Simulation summary

Au_3/ML-MoTe2 (ML = monolayer) (lowest-energy 2D structure, lying flat) was studied in r2SCAN+rVV10 (remark: the flat form may be barely stable, or a saddle), where its minimum intra-cluster Au-Au bond length equals 2.62 angstrom, its min. distance to a surface tellurium atom equals 2.61 angstrom, its net atomic charge summed over the cluster, Bader method equals -0.38 e, its net Hirshfeld spin moment of the cluster equals 0.5 μB and its E_adh, frozen free-cluster reference (positive = bound) equals 1.96 eV. Within GGA-PBEsol, Au_3/RuAl(110) (clean surface) (lowest-energy 2D structure, lying flat) is found to have a minimum intra-cluster Au-Au bond length of 2.84 angstrom, a min. distance to a surface aluminum atom of 2.47 angstrom, a net atomic charge summed over the cluster, Bader method of -1.50 e, a net Hirshfeld spin moment of the cluster of 0.0 μB and an E_adh, frozen free-cluster reference (positive = bound) of 7.87 eV.